Computed values

[r2SCAN] Ba₂FeSbO₆ (#164): volume per atom = 13.8 A^3/atom